Calculated properties

## Mg2ZnAl3 [No. 194]
r2SCAN results
electrical resistivity due to phonon scattering at 300 K in the direction of highest conductivity, calculated with r²SCAN: 9.44 uOhm cm
r2SCAN electrical resistivity anisotropy ratio (max/min): 1.60
phonon-limited resistivity at 77 K from the Ziman formula (r2SCAN): 1.51 uOhm cm
relative temperature coefficient of the electron-phonon resistivity, d(ln ρ)/dT, at 300 K: 0.375 % per K
electron transport lifetime τtr at 300 K (Drude model, r2SCAN): 9.9 fs
intraband plasma energy at the r2SCAN level: 6.78 eV